Computed values

DD-PBE0 on HSE06 geometries run on zinc-blende GaAs (space group F-43m), Be on Ga's site next to a vacancy of As, charge +1, spin 1/2, about Cs symmetry, nucleus: As with 4 Ga at 2.45 to 2.47 Å, 2.46 Å from the atom with the most spin, mean of 2 alike (remark: this charge is never the stable one) finished: eQV_zz/h at the ⁷⁵As nucleus = 29.2 MHz, atomic spin population (Voronoi partitioning) = 0.039 electrons